Calculated properties

At the r²SCAN with independent particles and HSE06's gap level, Cs4KLiGa2F12 (R-3m, no. 166) shows a ν_d of 95.1, a variation of the optical absorption onset with polarisation of 0.09 eV, an electronic contribution to the relative permittivity at the independent-particle level of 2.20, a maximum theoretical power conversion efficiency (PCE) of a solar absorber layer 500 nm thick of 0.0 % and an absorption coefficient at 589 nm of 0.00 per μm.
At the HSE06 hybrid DFT level, xenotime-type ScAsO4 shows a theoretical smallest valence-to-conduction band separation at the same k-point of 5.99 eV and a bandgap calculated with spin–orbit coupling (SOC) of 5.99 eV.